DFT results

Task: estimate the GGA-PBEsol result for Cl-site S in KClF6 (R-3) (1 in 4) (remark: doubtful: the cell's symmetry or starting geometry may have kept it from a lower structure).
Answer: substitutional energy -5.3 eV

Q: What does HSE give for In substituting for Zn (site 1 of 2) in beta-ZnP2 (P21/c) (1 in 8)?
A: The substitutional energy is 1.5 eV.

Task: estimate the r²SCAN result for vanadium-site Zr in TiV2Pt9 intermetallic (P4/mmm) (1 in 8).
Answer: substitutional energy -2.1 eV

Task: estimate the GGA-PBEsol result for Fe-site Li in L12 Fe3Ge (1 in 24).
Answer: substitutional energy 0.1 eV